Computed values

Within DFT-PBE, ordered In<sub>0.2</sub>Al<sub>0.8</sub>Sb (R3m) is found to have a harmonic mean of the directional hole effective masses of 0.140 m0, a Hill-averaged shear modulus G<sub>H</sub> of 26.95 GPa, an aggregate Young's modulus Y (VRH) of 67.83 GPa, a C11 of 87.48 GPa and a C12 of 28.71 GPa.
The (010) surface of Al5P2As3 (Cm) (7.9 Å film) was studied in DFT-PBE, where its VBM depth below vacuum equals 5.46 eV.
Within PET-MAD-S 1.6 (machine-learned potential), the (11-20) surface of PbSiGe<sub>2</sub> (R3m) (4.2 Å film) is found to have a surface energy σ of 0.69 J m⁻².
Within HSE06@PBE, the (100) surface of Al2GaPAs2 (Imm2) (4.0 Å film) is found to have an electron affinity (EA) of 3.40 eV.